Simulation summary

At the HISS level, interstitial oxygen in amorphous indium gallium zinc oxide (In:Ga:Zn = 3:1:1) (site geometry at q = 0: peroxide, O(1)–Ga 2.08 Å, O(1)–In 2.11 Å, O(2)–In 2.18, 2.24, 2.43 Å, EF = EC, ½O2 reference) (remark: a learned potential made the glass; not checked against measurements, and a related check on crystals missed; a single hole may be bound too weakly; one site in one model; a lower form of another sort isn't counted) shows a defect formation energy, q = -1 of -0.18 eV.